First-principles data

Within DFT (PBE), PdNi3Si2 in P-3m1, #164 is found to have a volumetric mass density of 7.875 g/cc, an average nearest-neighbor distance ⟨dNN⟩ of 2.389 angstrom, a unit-cell edge length a of 3.946 angstrom, a c-axis length of 5.296 angstrom and a mean bond length between the Pd site and its 14 nearest neighbours of 2.686 angstrom.
In experiments on TiGe (orthorhombic, Pmm2), the density is 5.86 g/cm³. TiGe in P63/mmc (started as wurtzite) was studied in DFT (PBEsol), where its volumetric mass density equals 4.798 g/cc, its average nearest-neighbor distance ⟨dNN⟩ equals 2.501 angstrom, its unit-cell edge length a equals 4.388 angstrom, its c-axis length equals 5.002 angstrom and its min. NN distance for Ti equals 2.501 angstrom.
As measured, Bi (A7, R-3m) has a density of 9.8 g/cm³ (293 K). simple cubic Bi in Pm-3m was studied in DFT (PBE), where its volumetric mass density equals 9.859 g/cc, its average nearest-neighbor distance ⟨dNN⟩ equals 3.277 angstrom, its unit-cell edge length a equals 3.277 angstrom and its mean bond length between the Bi site and its 6 nearest neighbours equals 3.277 angstrom.
As measured, unstrained Si3N4 (β, P63/m) has a density of 3.2 g/cm³ (whisker). willemite-II Si3N4 in I-43d, #220 (+1% [001] uniaxial strain) was studied in DFT (PBE), where its volumetric mass density equals 3.401 g/cc, its average nearest-neighbor distance ⟨dNN⟩ equals 1.756 angstrom, its minimum first-shell distance around N equals 1.756 angstrom, its longest N bond length in the first coordination shell equals 1.758 angstrom and its mean lateral strain ε_lat equals -0.341 %.
Within DFT (PBE), AlGa2P2As in Imm2 is found to have a volumetric mass density of 3.860 g/cc, an average nearest-neighbor distance ⟨dNN⟩ of 2.405 angstrom, a unit-cell edge length a of 3.947 angstrom, a unit-cell parameter b of 3.948 angstrom, a c-axis length of 16.75 angstrom and a mean bond length between the Al site and its 4 nearest neighbours of 2.424 angstrom.
NaLi2CuO2 in I4mm, #107 was studied in DFT (PBEsol), where its volumetric mass density equals 3.166 g/cc, its average nearest-neighbor distance ⟨dNN⟩ equals 1.930 angstrom, its unit-cell edge length a equals 3.616 angstrom, its c-axis length equals 10.62 angstrom and its mean bond length between the Na site and its 13 nearest neighbours equals 2.660 angstrom.
When Ta2Al (P42/mnm) is measured, the density is 12.774 g/cm³ (X-ray) and a = 9.828, c = 5.232 Å (Nb2Al type). Within DFT (PBE), σ-Ta2Al in P42/mnm is found to have a volumetric mass density of 12.55 g/cc, an average nearest-neighbor distance ⟨dNN⟩ of 2.665 angstrom, a unit-cell edge length a of 9.934 angstrom, a c-axis length of 5.216 angstrom and an average distance from the Ta site to the atoms in its nearest-neighbour shell of 2.993 angstrom.
Experimentally, BaZrO3 (Pm-3m) has a density of 6.26 g/cm³ (cubic, theoretical (X-ray) density) and a = 4.181 Å (cubic perovskite). Within DFT-LDA, cubic perovskite BaZrO3 is found to have a volumetric mass density of 6.375 g/cc, an average nearest-neighbor distance ⟨dNN⟩ of 2.253 angstrom, a unit-cell edge length a of 4.161 angstrom and a mean bond length between the Zr site and its 6 nearest neighbours of 2.080 angstrom.
Within DFT (PBEsol), NbNiAl2 in I-4m2, #119 is found to have a volumetric mass density of 5.926 g/cc, an average nearest-neighbor distance ⟨dNN⟩ of 2.668 angstrom, a unit-cell edge length a of 3.773 angstrom, a c-axis length of 8.094 angstrom and a mean bond length between the Ni site and its 12 nearest neighbours of 2.733 angstrom.
Within DFT (PBEsol), InAlP2 in P-4m2 is found to have a volumetric mass density of 3.719 g/cc, an average nearest-neighbor distance ⟨dNN⟩ of 2.420 angstrom, a unit-cell edge length a of 4.007 angstrom, a c-axis length of 5.666 angstrom and a mean bond length between the In site and its 4 nearest neighbours of 2.527 angstrom.
When Cs2KYCl6 (Fm-3m) is measured, a = 11.128 Å (elpasolite (cubic K2NaAlF6 type), powder X-ray diffraction). Within DFT (PBEsol), Cs2KYCl6 in Fm-3m, #225 is found to have a volumetric mass density of 2.958 g/cc, an average nearest-neighbor distance ⟨dNN⟩ of 2.899 angstrom, a unit-cell edge length a of 11.09 angstrom and a mean bond length between the Y site and its 6 nearest neighbours of 2.601 angstrom.
As measured, CdSnO3 (Pnma) has a density of 7.615 g/cm³ (perovskite type, X-ray cell volume) and a = 7.8 Å (distorted perovskite, pseudocubic cell, on the paper's own axes). perovskite CdSnO3 was studied in DFT (PBE), where its volumetric mass density equals 7.310 g/cc, its average nearest-neighbor distance ⟨dNN⟩ equals 2.134 angstrom, its unit-cell edge length a equals 5.675 angstrom, its unit-cell parameter b equals 8.037 angstrom, its c-axis length equals 5.560 angstrom and its min. NN distance for Sn equals 2.086 angstrom.
When HfC (fcc, Fm-3m) is measured, the density is 12.3 g/cm³. Within DFT (PBEsol), HfC in P63mc, #186 is found to have a volumetric mass density of 11.05 g/cc, an average nearest-neighbor distance ⟨dNN⟩ of 2.182 angstrom, a unit-cell edge length a of 3.781 angstrom, a c-axis length of 9.249 angstrom and a mean bond length between the Hf site and its 4 nearest neighbours of 2.207 angstrom.
Pt3Cd3Ga2 in Pm, #6 was studied in DFT (PBE), where its volumetric mass density equals 11.01 g/cc, its average nearest-neighbor distance ⟨dNN⟩ equals 2.643 angstrom, its unit-cell edge length a equals 5.078 angstrom, its unit-cell parameter b equals 4.178 angstrom, its c-axis length equals 7.549 angstrom and its ∠(a, c) of the conventional cell equals 90.73 degrees.
Experimentally, BaTiO3 (Pm-3m) has a density of 6.02 g/cm³ (cubic) and a = 4.012 Å (cubic perovskite, cubic phase, stable above 393 K). Within DFT (PBEsol), cubic perovskite BaTiO3 is found to have a volumetric mass density of 6.179 g/cc, an average nearest-neighbor distance ⟨dNN⟩ of 2.151 angstrom, a unit-cell edge length a of 3.972 angstrom and a mean bond length between the Ti site and its 6 nearest neighbours of 1.986 angstrom.
LiCdF3 in Pm-3m, #221 was studied in DFT (PBE), where its volumetric mass density equals 5.587 g/cc, its average nearest-neighbor distance ⟨dNN⟩ equals 2.026 angstrom, its unit-cell edge length a equals 3.742 angstrom and its mean bond length between the Cd site and its 12 nearest neighbours equals 2.646 angstrom.